Simulation summary

Task: estimate the harmonic transition-state theory on rev-vdW-DF2 result for the surface reaction N$_2$H$_4$* → NH$_2$NH* + H* over Ru(10$\bar{1}$5) in the presence of 1.8 adsorbed acac groups per nm² (1.69 nm² cell, acac: acetylacetonate) (remark: this method missed its lab check on clean surfaces' barriers; any barrier to entering the layer is left out).
Answer: base-10 logarithm of the reaction probability per incident gas molecule at 300 °C, if not blocked by the layer 0.0

Q: What does harmonic transition-state theory on rev-vdW-DF2 give for the bond-breaking step H$_2$O$_2$* → OOH* + hydrogen adatom on molybdenum (110) with a preadsorbed CO density of 12.5 nm⁻² (slab cell with a surface area of 1.12 nm²) (remark: this method missed its lab check on clean surfaces' barriers; the barrier may be far too high, as the path may not begin at the reactant's lowest pose; any barrier to entering the layer is left out; only an estimate, as no saddle converged; may be too fast, as any rise to the separated fragments isn't counted; a reactant or product has no intact minimum)?
A: The base-10 logarithm of the reaction probability per incident gas molecule at 300 °C, if not blocked by the layer is -3.3.